Computed values

Compound  Space group  System  Theory  Remark  κL along b at 300 K (r2SCAN, phonon BTE, modified mass for one element) [W/(m K)]  Phonon thermal conductivity in the c direction at 300 K from the BTE with r2SCAN force constants and one element assigned a different mass [W/(m K)]
ZrTi₃In₂N₂  P3m1  temperature: 300, mass of: Zr, mass: 47.9  Boltzmann equation in r²SCAN, with Zr's mass set to 47.9  without scattering by electrons; metallic, and in good metals electrons carry most of the heat; the lattice part leaves out scattering by electrons, so may be too high  19.95  7.82
Nd₃GaTe₂  C2/m  temperature: 300, mass of: Nd, mass: 45.0  Boltzmann equation in r²SCAN, with Nd's mass set to 45  without scattering by electrons; metallic, and in good metals electrons carry most of the heat; the lattice part leaves out scattering by electrons, so may be too high  9.24  10.17
CdIn₄Sb₄Se  R3m  temperature: 300, mass of: Cd, mass: 300.0  Boltzmann equation in r²SCAN, with Cd's mass set to 300  without scattering by electrons  4.82  2.39
AgHg₂InTe₄  I4̄2m  temperature: 300, mass of: Hg, mass: 112.4  Boltzmann equation in r²SCAN, with Hg's mass set to 112.4  without scattering by electrons  1.09  1.18
HfMoN₂  Pnma  temperature: 300, mass of: Hf, mass: 88.9  Boltzmann equation in r²SCAN, with Hf's mass set to 88.9  without scattering by electrons; metallic, and in good metals electrons carry most of the heat; the lattice part leaves out scattering by electrons, so may be too high  21.22  13.08
stannite Cu2HgGeTe4  I-42m  temperature: 300, mass of: Hg, mass: 65.4  Boltzmann equation in r²SCAN+rVV10, with Hg's mass set to 65.4  without scattering by electrons  4.79  3.64
CrP₂O₇  P2₁  temperature: 300, mass of: Cr, mass: 200.0  Boltzmann equation in r²SCAN, with Cr's mass set to 200  without scattering by spins  2.86  3.87
Ge₃Te₄  C2/m  temperature: 300, mass of: Ge, mass: 145.0  Boltzmann equation in r²SCAN+rVV10, with Ge's mass set to 145  without scattering by electrons; metallic, and in good metals electrons carry most of the heat; the lattice part leaves out scattering by electrons, so may be too high  1.80  1.16